Computed values

Formula; Symmetry; Method; Zr–Rh nearest-neighbor distance [Å]
Zr-Rh compound ZrRh2; C2/m, no. 12; r2SCAN; 2.73